Calculated properties

## GaSnO3 (P-31m), (11-20) surface
PBEsol results
surface energy: 0.89 J/m2

## CaO3 (Aea2), (100) surface
r2SCAN results
surface energy: 0.64 J/m2

## KClO2 (Cmcm), (113) surface
r2SCAN results
surface energy: 0.01 J/m2

## Y₁₀NiAl₃ (P6₃/mmc), (202̄1) slab
r2SCAN results
surface energy: 1.12 J/m2

## RbNa₂P (Fm3̄m), (100) slab
r2SCAN+rVV10 results
surface energy: 0.40 J/m2

## Sr₃Ni₂H₉ (P3̄m1), (101̄1) slab
r2SCAN results
surface energy: 0.61 J/m2

## AuBe5-type ZrNi5 (F-43m), (211) surface
r2SCAN results
surface energy: 2.43 J/m2

## Fe₅B₃ (I4/mcm), (101) slab
r2SCAN results
surface energy: 2.80 J/m2